{"formula": "ZrSn2Se6", "case": "neutral zirconium antisite on the tin site in a sheet, 36-atom simulation cell, with respect to the elemental phases", "xc": "TM", "remark": "doubtful: it includes the strain energy of another functional's geometry", "formation energy [eV]": -3.02}
{"formula": "Mg3PdGa2Al3", "sg": "P31m", "case": "neutral magnesium vacancy, 27-atom simulation cell, with respect to the elemental phases", "xc": "MACE-MPA-0 (machine-learned potential)", "formation energy [eV]": 1.20}
{"formula": "Ti2Ir2Sn", "sg": "P4/mbm", "case": "neutral iridium vacancy, 30-atom simulation cell, with respect to the elemental phases", "xc": "r2SCAN+SOC", "remark": "doubtful: it includes the strain energy of another functional's geometry", "formation energy [eV]": 2.38}
{"formula": "MnCo2Ge", "sg": "P4/mmm", "case": "neutral cobalt antisite on the germanium site, 32-atom simulation cell, with respect to the elemental phases", "xc": "DFT (r2SCAN)", "formation energy [eV]": 0.40}
{"formula": "barium cuprate", "sg": "P3121", "case": "neutral interstitial oxygen, 36-atom simulation cell, with respect to the elemental phases", "xc": "DFT (PBEsol)", "formation energy [eV]": -1.48}
{"formula": "NaGaAs", "sg": "C2/m", "case": "neutral gallium vacancy, 36-atom simulation cell, with respect to the elemental phases", "xc": "r2SCAN+D3(BJ)", "remark": "doubtful: it includes the strain energy of another functional's geometry", "formation energy [eV]": 2.03}
{"formula": "MgY2Ni", "sg": "P4/mmm", "case": "neutral magnesium antisite on the nickel site, 32-atom simulation cell, with respect to the elemental phases", "xc": "mBEEF", "remark": "doubtful: it includes the strain energy of another functional's geometry", "formation energy [eV]": 0.94}
{"formula": "HfZr3P4", "sg": "Pm-3m", "case": "neutral zirconium vacancy, 32-atom simulation cell, with respect to the elemental phases", "xc": "hybrid DFT (HSE06)", "remark": "doubtful: it includes the strain energy of another functional's geometry", "formation energy [eV]": 2.99}
{"formula": "Nb2RuIr9", "sg": "P4/mmm", "case": "neutral niobium vacancy, 48-atom simulation cell, with respect to the elemental phases", "xc": "MACE-MPA-0 (machine-learned potential)", "formation energy [eV]": 3.76}
{"formula": "elpasolite-type K2LiFeF6", "sg": "Fm-3m", "case": "neutral iron vacancy, 40-atom simulation cell, with respect to the elemental phases", "xc": "DFT (r2SCAN)", "remark": "doubtful", "formation energy [eV]": 11.20}
{"formula": "Mg3Pd12Al", "sg": "P4/mmm", "case": "neutral palladium vacancy (site 5 of 5), 32-atom simulation cell, with respect to the elemental phases", "xc": "DFT (PBEsol)", "formation energy [eV]": 1.33}
{"formula": "BaBe2ZnB2O6F2", "sg": "P-3", "case": "neutral boron antisite on the beryllium site, 42-atom simulation cell, with respect to the elemental phases", "xc": "hybrid DFT (HSE06)", "remark": "doubtful: it includes the strain energy of another functional's geometry", "formation energy [eV]": 5.02}
{"formula": "2H-tungsten telluride", "case": "neutral tungsten antisite on the tellurium site, 24-atom supercell, Te-rich conditions", "xc": "optB88-vdW", "remark": "doubtful: it includes the strain energy of another functional's geometry", "formation energy [eV]": 4.25}
{"formula": "FeCoNiB3", "sg": "Pm", "case": "neutral Co-on-Fe antisite (site 1 of 2), 48-atom cell, from the pure elements", "xc": "DFT (PBEsol)", "formation energy [eV]": 0.07}
{"formula": "K3ZrTa2O9", "sg": "P-3m1", "case": "neutral K vacancy (site 1 of 2), 45-atom cell, from the pure elements", "xc": "MACE-MPA-0 (machine-learned potential)", "formation energy [eV]": 4.69}
{"formula": "Ga2SeS", "case": "neutral gallium vacancy (next to 1 Ga, 2 S and 1 Se) in a sheet, 32-atom simulation cell, with respect to the elemental phases", "xc": "r2SCAN+D3(BJ)-ATM", "remark": "doubtful: it includes the strain energy of another functional's geometry", "formation energy [eV]": 3.05}